Calculated properties

Within PBEsol, diffusion of the pair of substitutional B and a vacancy on Si sites along the (103)[010] symmetric tilt grain boundary in C11b MoSi2 (remark: not checked against measurements) is found to have an energy change on moving the defect from bulk MoSi₂ to the boundary (negative if energetically favourable) of -2.03 eV.